DFT results

Task: estimate the r2SCAN+rVV10 result for the reaction HfCl4 → HfCl3* + Cl* (dissociative adsorption) on clean W(110) (1.13 nm² surface cell).
Answer: change in activation energy on including ZPE, with the adsorbed state as the initial state -0.01 eV, ZPE correction to the apparent activation barrier, measured from the separated reactants 0.01 eV, zero-point correction to E<sub>ads</sub> before reaction 0.02 eV and ZPE(product) − ZPE(separated reactants) 0.02 eV

Task: estimate the r2SCAN+rVV10 result for t-phase HfO<sub>2</sub> (space group P42/nmc) (ε<sub>xx</sub> = ε<sub>yy</sub> = +2% referred to the polar phase's (011) plane, this phase's own lowest-energy orientation) (remark: not checked against measurements; the tetragonal cell is distorted, and is tetragonal only on average).
Answer: pseudocubic lattice parameter, shortest axis 5.034 Å, intermediate pseudo-cubic cell parameter 5.034 Å and longest cell edge in the pseudocubic setting 5.336 Å

Q: What does r2SCAN on HSE06 geometries give for Al incorporated on the Zn sublattice next to a vacant Zn site (AlZn–VZn) in ZnO (charge +1, spin 1, about Cs symmetry, nucleus: Zn with 4 O at 1.93 to 2.01 Å, 2.01 Å from the atom with the most spin, mean of 2 alike)?
A: The zinc-67 nuclear quadrupole coupling constant (NQCC) is 11.0 MHz and the ∫(ρ↑ − ρ↓) dV over the atom's Voronoi cell is 0.016 electrons.

Q: What does LAK on r2SCAN geometries give for a Zn atom (neighbours O at 1.89, 1.92 and 1.96 Å; nearest metal Zn at 2.75 Å; 1.67 Å from the defect) at an O vacancy (charge +1; the missing O was bonded to 1 In and 3 Zn; nearest metals Zn at 1.3 Å, Zn at 1.7 Å, Zn at 2.3 Å, In at 2.6 Å and Zn at 3.3 Å) in amorphous oxide of In and Zn in the atomic ratio 1:5 (remark: a learned potential made the glass; it may ionize in a larger cell; this form is never the stable one in HSE06)?
A: The spin-up minus spin-down s-electron count in the atomic PAW sphere is 0.045 electrons, the p-orbital spin population in the atom's PAW sphere is 0.054 electrons and the local d spin magnetization in the PAW sphere is 0.008 electrons.